First-principles data

ωB97M-V//ωB97X-D3(BJ) predicts that gaseous BFI⁺ (cation of: fluoroiodoboron) has a ground-state spin multiplicity (2S + 1) of 1.
harmonic transition-state theory on RPBE//rev-vdW-DF2 gives the reaction CHCCCH* → CHCCC* + H* on Mo(321) a base-10 logarithm of the forward reaction rate constant in s⁻¹ at 200 °C of 5.2, a base-10 logarithm of the forward reaction rate constant in s⁻¹ at 300 °C of 6.6, a base-10 logarithm of the forward reaction rate constant in s⁻¹ at 400 °C of 7.6, a log10 of the reverse reaction rate per site in s⁻¹ at unit coverages and 300 °C of 4.1 and a log₁₀ of the surface reaction probability per collision from the gas phase at 300 °C of 0.0.
r2SCAN on r2SCAN+rVV10 geometries predicts that intact adsorbed EtCOOH on adsorbate-free Cu(111) (adsorption density 1.14 nm⁻²) has a work function Φ of the adsorbate/substrate system of 3.79 eV.
RPBE predicts that a near-interface Si dangling bond with three C back-bonds at nitrided SiO2 on polar-face 4H-SiC (0.7 Å into the 4H-SiC from interface 1, the Si face, (0001), of 4H-SiC against nitrided SiO2, total charge 0, reaction: Si• + H2 → Si-H + H) (remark: one path at one site in one model; a doubtful saddle; no saddle lies above both ends; the same calculation in HSE06 missed its lab check) has a transition-state energy relative to the isolated neutral dangling bond and gas-phase H2 of 1.20 eV.